When TiSO5 (space group Pnma) (+1.5% shear strain between [100] and [001]) is calculated with PBE, the calculated band gap Eg is 2.18 eV.
When ordered Hf0.5Zr0.5SiO4 (space group I-4) is calculated with revTPSS, the mean atomic volume is 9.8 Å3/atom.
We ran LDA on InGa2Al5N8 (space group P-42m) and found that its CBM effective mass is 0.25 m₀.
When TaVN2 (space group P-6) (at 3 GPa) is calculated with PBE, the change in cell volume is -1.031 %.
We ran r²SCAN on Mg10TlIn (space group C2) ((001)-plane biaxial strain: -3.6%, cell clamped out of plane) (remark: doubtful) and found that its total energy per atom referenced to zero strain is 19.62 meV per atom.
When 3C-silicon carbide (space group F-43m) is calculated with B3LYP, the calculated Eg (direct) is 6.434 eV. In experiments on it, the smallest direct gap is 6.0 eV (3C, 298 K).
We ran LDA on Pb2Si4C5Ge (space group P3m1) and found that its N(E) within ~0.4 eV of EF is 0.148 states/eV per atom.
We ran TPSS on a sheet of SnPtS4 (+1% biaxial strain in its plane) and found that its valence band maximum below the vacuum level is 6.28 eV.
When PtPdSi2 (space group Pmc2_1) (ε = +1.5% along [010], all other strain components zero) is calculated with PBE, the nearest-neighbor distance averaged over all atoms is 2.454 angstrom, the min. Si–1NN distance is 2.432 angstrom and the distance from silicon to the furthest atom in its first coordination sphere is 2.857 angstrom.
We ran PBE on Pd2Ni2SiGe3 (space group Pm) (+1.2% biaxial strain in the (001) plane) and found that its N(E) within ~0.2 eV of EF is 0.316 states/eV per atom, its total energy per atom referenced to zero strain is 2.238 meV per atom and its half-trace of the in-plane stress tensor (compression negative) is 2.086 GPa.
We ran PET-MAD-S 1.6 (machine-learned potential) on ordered Cd0.2Mg0.8S (space group R3m) (remark: without LO-TO splitting) and found that its highest optical phonon frequency at Γ is 410 cm⁻¹.
When ZrNb7 (space group P2/m) ((100) plane strained biaxially by -0.75%) is calculated with ADP (force field), the total energy per atom referenced to zero strain is 1.454 meV per atom and the half-trace of the in-plane stress tensor (compression negative) is -1.729 GPa.
When Ta2TiN3 (space group P-6m2) (at p = 4 GPa) is calculated with LDA, the unit-cell edge length a is 2.879 angstrom, the cell length c is 8.313 angstrom, the mass density is 12.57 g/cc and the nearest-neighbor distance averaged over all atoms is 2.157 angstrom.
When ZrNb4CrN6 (space group P3m1) is calculated with PET-OMat-S (machine-learned potential), the ΔHf is -0.99 eV atom⁻¹.
We ran PBEsol on tetragonal SRO (space group I4/mcm) (ε = +2.4% along [100], all other strain components zero) and found that its magnetization M is 0.32 μ_B/atom. Experimentally, unstrained SrRuO3 (orthorhombic) has a saturation moment per atom of 0.28 μB (low temperature).
When ordered W0.75Mo0.25O3 (space group P4) ((001) plane strained biaxially by -1%) is calculated with r2SCAN+rVV10, the calculated band gap Eg is 1.28 eV.